## Li₂ZnSiS₄(100) [I-4], 11.1 Å thick film
DFT (PBEsol) results
E_surf: 0.58 J m-2